* Co₇P₄ (P-6m2, No. 187), neutral vacancy on the cobalt sublattice (12-fold site), 33 atoms/cell: hybrid DFT (HSE06) electronic DOS in a window of about ±0.4 eV centered on the Fermi energy 0.232 states/eV per atom, spin polarization near the Fermi level 21.31 %, net magnetic moment of the simulation cell (spin only) 12.47 μB, largest on-site spin moment 1.469 μB